DFT results

PET-MAD-S 1.6+D3(BJ) (machine-learned potential) predicts that NaGeP [P3m1] has a lowest optical-branch frequency at the BZ center (negative for an imaginary mode) of 120.7 1/cm, a directionally averaged lattice thermal conductivity κ_L at 300 K of 7.300 W/(m·K), a lattice thermal conductivity perpendicular to the c axis at 300 K of 9.363 W/(m·K), a lattice thermal conductivity parallel to c (300 K) of 3.173 W/(m·K) and a lattice thermal conductivity (κ_xx + κ_yy + κ_zz)/3 at 300 K with one isotope per element of 7.760 W/(m·K).

DFT-r2SCAN gives NbIr3 [#221] (+3% uniaxial strain along [111], other dimensions held) a DOS within ~0.2 eV of E_F of 0.365 states/eV per atom, an average electron speed at the Fermi level of 6.312 10⁵ m/s, a strain energy E_s of 26.55 meV/atom and a uniaxial tensile stress (negative in compression) of 18.33 GPa.

DFT-HSE06 predicts that Pb5Sb2OTe [P4/mmm] has a volume of 30.2 Å³ per atom.

r²SCAN+rVV10 predicts that Mg2HgZnTe4 [Pmm2] has a hole effective mass (harmonic mean over directions) of 0.320 m_0.